First-principles data

- Rb7I5 (No. 160): rev-vdW-DF2 theoretical band gap 0.24 eV
- Cs2PdAs2 (Cmcm): HSEsol net magnetic moment 0.00 μB per atom